Simulation summary

HSE06 + spin-orbit coupling run on LiNO3·3H2O (space group Cmcm), conduction electrons finished: thermopower S with 1e+18 carriers/cm³ at 600 K = -716 uV/K, thermopower S with 1e+19 carriers/cm³ at 600 K = -517 uV/K, thermopower S with 1e+20 carriers/cm³ at 600 K = -320 uV/K, thermopower S with 1e+21 carriers/cm³ at 600 K = -133 uV/K
r2SCAN + spin-orbit coupling run on Na2BaSi2O6 (space group P21), holes finished: thermopower S with 1e+18 carriers/cm³ at 600 K = 780 uV/K, thermopower S with 1e+19 carriers/cm³ at 600 K = 582 uV/K, thermopower S with 1e+20 carriers/cm³ at 600 K = 383 uV/K, thermopower S with 1e+21 carriers/cm³ at 600 K = 190 uV/K
HSE06 + spin-orbit coupling run on Mg2ZnO3 (space group P-3m1), mobile holes (h⁺) finished: thermopower S with 1e+18 carriers/cm³ at 600 K = 799 uV/K, thermopower S with 1e+19 carriers/cm³ at 600 K = 601 uV/K, thermopower S with 1e+20 carriers/cm³ at 600 K = 405 uV/K, thermopower S with 1e+21 carriers/cm³ at 600 K = 225 uV/K
r2SCAN + spin-orbit coupling run on BaMgH4 (space group Cmcm), conduction electrons finished: thermopower S with 1e+18 carriers/cm³ at 600 K = -636 uV/K, thermopower S with 1e+19 carriers/cm³ at 600 K = -439 uV/K, thermopower S with 1e+20 carriers/cm³ at 600 K = -250 uV/K, thermopower S with 1e+21 carriers/cm³ at 600 K = -107 uV/K
r2SCAN + spin-orbit coupling run on CsLi2Cl3 (space group Pbcn), mobile holes (h⁺) finished: thermopower S with 1e+18 carriers/cm³ at 600 K = 786 uV/K, thermopower S with 1e+19 carriers/cm³ at 600 K = 588 uV/K, thermopower S with 1e+20 carriers/cm³ at 600 K = 390 uV/K, thermopower S with 1e+21 carriers/cm³ at 600 K = 202 uV/K
r2SCAN + spin-orbit coupling run on Ca3Al3NbSi2O14 (space group P321), electrons finished: thermopower S with 1e+18 carriers/cm³ at 600 K = -782 uV/K, thermopower S with 1e+19 carriers/cm³ at 600 K = -584 uV/K, thermopower S with 1e+20 carriers/cm³ at 600 K = -385 uV/K, thermopower S with 1e+21 carriers/cm³ at 600 K = -184 uV/K
r2SCAN + spin-orbit coupling run on Cu3AsS4 (space group P-43m), conduction electrons (remark: The undoped crystal's own electrons and holes change the coefficient by 10 μV/K or more up to 10²¹ per cm³ at 300 K, up to 10²¹ at 600 K and up to 10²¹ at 900 K, and the second set's often at heavier doping and lower temperature too. Those values, of which some even have their sign reversed, hang on the overlap, and on giving electrons and holes the same relaxation time. r2SCAN can close a real gap. HSE06 gives these bands no gap) finished: thermopower S with 1e+18 carriers/cm³ at 600 K = 38 uV/K, thermopower S with 1e+19 carriers/cm³ at 600 K = 38 uV/K, thermopower S with 1e+20 carriers/cm³ at 600 K = 37 uV/K, thermopower S with 1e+21 carriers/cm³ at 600 K = 22 uV/K
r2SCAN + spin-orbit coupling run on pyrite-type silicon diphosphide (space group Pa-3), conduction electrons (remark: The undoped crystal's own electrons and holes change the coefficient by 10 μV/K or more up to 10²¹ per cm³ at 300 K, up to 10²¹ at 600 K and up to 10²¹ at 900 K, and the second set's often at heavier doping and lower temperature too. Those values, of which some even have their sign reversed, hang on the overlap, and on giving electrons and holes the same relaxation time. r2SCAN can close a real gap. HSE06 gives these bands no gap) finished: thermopower S with 1e+18 carriers/cm³ at 600 K = 13 uV/K, thermopower S with 1e+19 carriers/cm³ at 600 K = 13 uV/K, thermopower S with 1e+20 carriers/cm³ at 600 K = 13 uV/K, thermopower S with 1e+21 carriers/cm³ at 600 K = -4 uV/K
r2SCAN + spin-orbit coupling run on Ca6ZrO8 (space group Fm-3m), mobile holes (h⁺) (remark: The holes are so heavy that they may hop rather than move in bands, which the calculation assumes) finished: thermopower S with 1e+18 carriers/cm³ at 600 K = 854 uV/K, thermopower S with 1e+19 carriers/cm³ at 600 K = 656 uV/K, thermopower S with 1e+20 carriers/cm³ at 600 K = 457 uV/K, thermopower S with 1e+21 carriers/cm³ at 600 K = 259 uV/K
HSE06 + spin-orbit coupling run on Ba2Sr2P2O (space group I4/mmm), mobile holes (h⁺) finished: thermopower S with 1e+18 carriers/cm³ at 600 K = 550 uV/K, thermopower S with 1e+19 carriers/cm³ at 600 K = 356 uV/K, thermopower S with 1e+20 carriers/cm³ at 600 K = 188 uV/K, thermopower S with 1e+21 carriers/cm³ at 600 K = 97 uV/K
HSE06 + spin-orbit coupling run on Ca2TeO5 (space group C2/c), mobile holes (h⁺) finished: thermopower S with 1e+18 carriers/cm³ at 600 K = 700 uV/K, thermopower S with 1e+19 carriers/cm³ at 600 K = 502 uV/K, thermopower S with 1e+20 carriers/cm³ at 600 K = 307 uV/K, thermopower S with 1e+21 carriers/cm³ at 600 K = 138 uV/K
HSE06 + spin-orbit coupling run on Mo3Te2Se2S2 (space group P3m1), mobile holes (h⁺) finished: thermopower S with 1e+18 carriers/cm³ at 600 K = 15 uV/K, thermopower S with 1e+19 carriers/cm³ at 600 K = 16 uV/K, thermopower S with 1e+20 carriers/cm³ at 600 K = 19 uV/K, thermopower S with 1e+21 carriers/cm³ at 600 K = 23 uV/K
HSE06 + spin-orbit coupling run on BaCu2SnS4 (space group C2), holes finished: thermopower S with 1e+18 carriers/cm³ at 600 K = 743 uV/K, thermopower S with 1e+19 carriers/cm³ at 600 K = 545 uV/K, thermopower S with 1e+20 carriers/cm³ at 600 K = 348 uV/K, thermopower S with 1e+21 carriers/cm³ at 600 K = 156 uV/K
HSE06 + spin-orbit coupling run on Cu2GaBSe4 (space group I-4), mobile holes (h⁺) finished: thermopower S with 1e+18 carriers/cm³ at 600 K = 615 uV/K, thermopower S with 1e+19 carriers/cm³ at 600 K = 419 uV/K, thermopower S with 1e+20 carriers/cm³ at 600 K = 237 uV/K, thermopower S with 1e+21 carriers/cm³ at 600 K = 106 uV/K
r2SCAN + spin-orbit coupling run on Zn2GeS4 (space group I-42m), mobile holes (h⁺) finished: thermopower S with 1e+18 carriers/cm³ at 600 K = 777 uV/K, thermopower S with 1e+19 carriers/cm³ at 600 K = 578 uV/K, thermopower S with 1e+20 carriers/cm³ at 600 K = 381 uV/K, thermopower S with 1e+21 carriers/cm³ at 600 K = 193 uV/K
HSE06 + spin-orbit coupling run on SrIr2B2 (space group Fddd), electrons finished: thermopower S with 1e+18 carriers/cm³ at 600 K = 17 uV/K, thermopower S with 1e+19 carriers/cm³ at 600 K = 16 uV/K, thermopower S with 1e+20 carriers/cm³ at 600 K = 15 uV/K, thermopower S with 1e+21 carriers/cm³ at 600 K = -1 uV/K